{"compound": "wurtzite ZnO", "system": "vacancy–gallium defect pair (VZn–GaZn), ground-state configuration in each charge state", "method": "HSE", "remark": "not checked against measurements", "formation energy relative to the unstrained crystal at -1.5% hydrostatic volume strain, charge -1, Fermi energy at the valence band edge [meV]": -1, "formation energy relative to the unstrained crystal at +1.5% hydrostatic volume strain, charge -1, Fermi energy at the valence band edge [meV]": -15, "change in defect formation energy at -2% biaxial strain in the (001) plane for charge state -1, with the Fermi level at the VBM [meV]": -15, "change in defect formation energy at +2% biaxial strain in the (001) plane for charge state -1, with the Fermi level at the VBM [meV]": -68, "formation energy at -1% strain under [100] uniaxial stress relative to the unstrained crystal, charge state -1, energetically most favourable orientation, Fermi level at the valence band maximum [meV]": -15, "formation energy at +1% strain under [100] uniaxial stress relative to the unstrained crystal, charge state -1, energetically most favourable orientation, Fermi level at the valence band maximum [meV]": -23}
{"compound": "rock salt ZrN", "system": "zinc substituting for zirconium (ZnZr)", "method": "GGA-PBEsol", "remark": "not checked against measurements", "hydrostatic strain-induced shift in formation energy at ΔV/V = -1.5% [meV]": -62, "hydrostatic strain-induced shift in formation energy at ΔV/V = +1.5% [meV]": 55, "strain-induced change in formation energy, (001) biaxial strain of -2% [meV]": -188, "strain-induced change in formation energy, (001) biaxial strain of +2% [meV]": 63, "ΔE^f (σ ∥ [100], ε = -1%) [meV]": -36, "ΔE^f (σ ∥ [100], ε = +1%) [meV]": 18}
{"compound": "monoclinic ZrO2", "space_group": "P21/c", "system": "tantalum–gallium defect pair (TaZr–GaZr), ground-state configuration in each charge state", "method": "HSE", "remark": "the supercell may bias an open shell's anisotropy; not checked against measurements", "formation energy relative to the unstrained crystal at -1.5% hydrostatic volume strain, charge -1, Fermi energy at the valence band edge [meV]": -76, "formation energy relative to the unstrained crystal at +1.5% hydrostatic volume strain, charge -1, Fermi energy at the valence band edge [meV]": 95, "change in defect formation energy at -2% biaxial strain in the (001) plane for charge state -1, with the Fermi level at the VBM [meV]": -313, "change in defect formation energy at +2% biaxial strain in the (001) plane for charge state -1, with the Fermi level at the VBM [meV]": 273, "formation energy relative to the unstrained crystal at -1% strain under [100] uniaxial stress, charge -1, Fermi energy at the valence band edge [meV]": 8, "formation energy relative to the unstrained crystal at +1% strain under [100] uniaxial stress, charge -1, Fermi energy at the valence band edge [meV]": -2}
{"compound": "4H-SiC", "space_group": "P63mc", "system": "vanadium (V, which isn't a vacancy) on Si's site next to interstitial C, in its lowest form at each charge", "method": "HSE", "remark": "not checked against measurements", "formation energy relative to the unstrained crystal at -1.5% hydrostatic volume strain, charge -1, Fermi energy at the valence band edge [meV]": 302, "formation energy relative to the unstrained crystal at +1.5% hydrostatic volume strain, charge -1, Fermi energy at the valence band edge [meV]": -295, "change in defect formation energy at -2% biaxial strain in the (001) plane for charge state -1, with the Fermi level at the VBM [meV]": 279, "change in defect formation energy at +2% biaxial strain in the (001) plane for charge state -1, with the Fermi level at the VBM [meV]": -483, "formation energy at -1% strain under [100] uniaxial stress relative to the unstrained crystal, charge state -1, energetically most favourable orientation, Fermi level at the valence band maximum [meV]": 1, "formation energy at +1% strain under [100] uniaxial stress relative to the unstrained crystal, charge state -1, energetically most favourable orientation, Fermi level at the valence band maximum [meV]": -116}
{"compound": "rhombohedral perovskite LaAlO3", "system": "strontium–magnesium defect pair (SrLa–MgAl), ground-state configuration in each charge state", "method": "HSE", "remark": "rough, as the host's stress is far from linear; not checked against measurements", "ΔEf (q = 0) at a hydrostatic volume change ΔV/V0 = -1.5% [meV]": 230, "ΔEf (q = 0) at a hydrostatic volume change ΔV/V0 = +1.5% [meV]": -234, "E_form(ε_biax = +2%) − E_form(ε_biax = 0), (001) plane, q = 0 [meV]": -624, "formation energy at -1% strain under [100] uniaxial stress relative to the unstrained crystal, charge state 0, energetically most favourable orientation [meV]": 53, "formation energy at +1% strain under [100] uniaxial stress relative to the unstrained crystal, charge state 0, energetically most favourable orientation [meV]": -63}
{"compound": "wurtzite GaN", "system": "manganese–beryllium defect pair (MnGa–BeGa), ground-state configuration in each charge state", "method": "HSE", "remark": "not checked against measurements", "ΔEf (q = 0) at a hydrostatic volume change ΔV/V0 = -1.5% [meV]": -147, "ΔEf (q = 0) at a hydrostatic volume change ΔV/V0 = +1.5% [meV]": 134, "E_form(ε_biax = +2%) − E_form(ε_biax = 0), (001) plane, q = 0 [meV]": 222, "formation energy at -1% strain under [100] uniaxial stress relative to the unstrained crystal, charge state 0, energetically most favourable orientation [meV]": -79, "formation energy at +1% strain under [100] uniaxial stress relative to the unstrained crystal, charge state 0, energetically most favourable orientation [meV]": -1}
{"compound": "monoclinic Ga2O3", "system": "zinc–titanium defect pair (ZnGa–TiGa), ground-state configuration in each charge state", "method": "HSE", "remark": "the supercell may bias an open shell's anisotropy; not checked against measurements", "formation energy relative to the unstrained crystal at -1.5% hydrostatic volume strain, charge +1, Fermi energy at the valence band edge [meV]": 88, "formation energy relative to the unstrained crystal at +1.5% hydrostatic volume strain, charge +1, Fermi energy at the valence band edge [meV]": -87, "change in defect formation energy at -2% biaxial strain in the (001) plane for charge state +1, with the Fermi level at the VBM [meV]": 208, "change in defect formation energy at +2% biaxial strain in the (001) plane for charge state +1, with the Fermi level at the VBM [meV]": -154, "formation energy relative to the unstrained crystal at -1% strain under [100] uniaxial stress, charge +1, Fermi energy at the valence band edge [meV]": 53, "formation energy relative to the unstrained crystal at +1% strain under [100] uniaxial stress, charge +1, Fermi energy at the valence band edge [meV]": -52}
{"compound": "N2 O1 Si2", "space_group": "Cmc21", "system": "boron–aluminum defect pair (BSi–AlSi), ground-state configuration in each charge state", "method": "HSE", "remark": "the supercell may bias an open shell's anisotropy; not checked against measurements", "ΔEf (q = 0) at a hydrostatic volume change ΔV/V0 = -1.5% [meV]": -28, "ΔEf (q = 0) at a hydrostatic volume change ΔV/V0 = +1.5% [meV]": 26, "E_form(ε_biax = -2%) − E_form(ε_biax = 0), (001) plane, q = 0 [meV]": -128, "E_form(ε_biax = +2%) − E_form(ε_biax = 0), (001) plane, q = 0 [meV]": 92, "formation energy relative to the unstrained crystal at -1% strain under [100] uniaxial stress, defect charge 0 [meV]": -23, "formation energy relative to the unstrained crystal at +1% strain under [100] uniaxial stress, defect charge 0 [meV]": 13}
{"compound": "diamond cubic Si", "system": "nitrogen–selenium defect pair (N(i)–Se(Si)), ground-state configuration in each charge state", "method": "HSE", "formation energy relative to the unstrained crystal at -1.5% hydrostatic volume strain, charge +1, Fermi energy at the valence band edge [meV]": 138, "formation energy relative to the unstrained crystal at +1.5% hydrostatic volume strain, charge +1, Fermi energy at the valence band edge [meV]": -136, "strain-induced change in formation energy of the defect in charge state +1 with the Fermi level at the valence band maximum, most favourable orientation, (001) biaxial strain of -2% [meV]": 178, "strain-induced change in formation energy of the defect in charge state +1 with the Fermi level at the valence band maximum, most favourable orientation, (001) biaxial strain of +2% [meV]": -150, "formation energy at -1% strain under [110] uniaxial stress relative to the unstrained crystal, charge state +1, energetically most favourable orientation, Fermi level at the valence band maximum [meV]": 63, "formation energy at +1% strain under [110] uniaxial stress relative to the unstrained crystal, charge state +1, energetically most favourable orientation, Fermi level at the valence band maximum [meV]": -101}
{"compound": "zinc blende BAs", "system": "chromium substituting for boron (CrB), ground-state configuration in each charge state", "method": "HSE", "remark": "not checked against measurements", "formation energy relative to the unstrained crystal at -1.5% hydrostatic volume strain, charge -1, Fermi energy at the valence band edge [meV]": 234, "formation energy relative to the unstrained crystal at +1.5% hydrostatic volume strain, charge -1, Fermi energy at the valence band edge [meV]": -230, "strain-induced change in formation energy of the defect in charge state -1 with the Fermi level at the valence band maximum, most favourable orientation, (001) biaxial strain of -2% [meV]": 307, "strain-induced change in formation energy of the defect in charge state -1 with the Fermi level at the valence band maximum, most favourable orientation, (001) biaxial strain of +2% [meV]": -807, "formation energy at -1% strain under [110] uniaxial stress relative to the unstrained crystal, charge state -1, energetically most favourable orientation, Fermi level at the valence band maximum [meV]": -5, "formation energy at +1% strain under [110] uniaxial stress relative to the unstrained crystal, charge state -1, energetically most favourable orientation, Fermi level at the valence band maximum [meV]": -205}
{"compound": "alpha-Ge", "system": "vacancy–indium defect pair (VGe–InGe), ground-state configuration in each charge state", "method": "HSE", "ΔEf (q = 0) at a hydrostatic volume change ΔV/V0 = -1.5% [meV]": -118, "ΔEf (q = 0) at a hydrostatic volume change ΔV/V0 = +1.5% [meV]": 103, "formation energy relative to the unstrained crystal at -2% biaxial strain in the (001) plane, most stable orientation, defect charge 0 [meV]": -317, "formation energy relative to the unstrained crystal at +2% biaxial strain in the (001) plane, most stable orientation, defect charge 0 [meV]": 93, "formation energy at -1% strain under [110] uniaxial stress relative to the unstrained crystal, charge state 0, energetically most favourable orientation [meV]": -110, "formation energy at +1% strain under [110] uniaxial stress relative to the unstrained crystal, charge state 0, energetically most favourable orientation [meV]": -32}
{"compound": "zinc blende AlAs", "system": "tellurium–silicon defect pair (TeAs–SiAl), ground-state configuration in each charge state", "method": "HSE", "remark": "not checked against measurements", "ΔEf (q = 0) at a hydrostatic volume change ΔV/V0 = -1.5% [meV]": 52, "ΔEf (q = 0) at a hydrostatic volume change ΔV/V0 = +1.5% [meV]": -54, "formation energy relative to the unstrained crystal at -2% biaxial strain in the (001) plane, most stable orientation, defect charge 0 [meV]": 68, "formation energy relative to the unstrained crystal at +2% biaxial strain in the (001) plane, most stable orientation, defect charge 0 [meV]": -80, "formation energy at -1% strain under [110] uniaxial stress relative to the unstrained crystal, charge state 0, energetically most favourable orientation [meV]": 1, "formation energy at +1% strain under [110] uniaxial stress relative to the unstrained crystal, charge state 0, energetically most favourable orientation [meV]": -36}
{"compound": "ferroelectric orthorhombic HfO2", "system": "vacancy–strontium defect pair (VO–SrHf), ground-state configuration in each charge state", "method": "HSE", "remark": "not checked against measurements", "formation energy relative to the unstrained crystal at -1.5% hydrostatic volume strain, charge -2, Fermi energy at the valence band edge [meV]": 231, "formation energy relative to the unstrained crystal at +1.5% hydrostatic volume strain, charge -2, Fermi energy at the valence band edge [meV]": -225, "change in defect formation energy at -2% biaxial strain in the (001) plane for charge state -2, with the Fermi level at the VBM [meV]": 305, "change in defect formation energy at +2% biaxial strain in the (001) plane for charge state -2, with the Fermi level at the VBM [meV]": -373, "formation energy relative to the unstrained crystal at -1% strain under [100] uniaxial stress, charge -2, Fermi energy at the valence band edge [meV]": 18, "formation energy relative to the unstrained crystal at +1% strain under [100] uniaxial stress, charge -2, Fermi energy at the valence band edge [meV]": -23}
{"compound": "zinc blende GaAs", "system": "silicon–silicon defect pair (SiAs–SiAs), ground-state configuration in each charge state", "method": "HSE", "formation energy relative to the unstrained crystal at -1.5% hydrostatic volume strain, charge -1, Fermi energy at the valence band edge [meV]": -10, "formation energy relative to the unstrained crystal at +1.5% hydrostatic volume strain, charge -1, Fermi energy at the valence band edge [meV]": 7, "strain-induced change in formation energy of the defect in charge state -1 with the Fermi level at the valence band maximum, most favourable orientation, (001) biaxial strain of -2% [meV]": -184, "strain-induced change in formation energy of the defect in charge state -1 with the Fermi level at the valence band maximum, most favourable orientation, (001) biaxial strain of +2% [meV]": -179, "formation energy at -1% strain under [110] uniaxial stress relative to the unstrained crystal, charge state -1, energetically most favourable orientation, Fermi level at the valence band maximum [meV]": -120, "formation energy at +1% strain under [110] uniaxial stress relative to the unstrained crystal, charge state -1, energetically most favourable orientation, Fermi level at the valence band maximum [meV]": -48}
{"compound": "wurtzite AlN", "system": "sulfur–beryllium defect pair (SN–BeAl), ground-state configuration in each charge state", "method": "HSE", "remark": "not checked against measurements", "ΔEf (q = 0) at a hydrostatic volume change ΔV/V0 = -1.5% [meV]": 133, "ΔEf (q = 0) at a hydrostatic volume change ΔV/V0 = +1.5% [meV]": -132, "E_form(ε_biax = -2%) − E_form(ε_biax = 0), (001) plane, q = 0 [meV]": 269, "E_form(ε_biax = +2%) − E_form(ε_biax = 0), (001) plane, q = 0 [meV]": -278, "formation energy at -1% strain under [100] uniaxial stress relative to the unstrained crystal, charge state 0, energetically most favourable orientation [meV]": 30, "formation energy at +1% strain under [100] uniaxial stress relative to the unstrained crystal, charge state 0, energetically most favourable orientation [meV]": -58}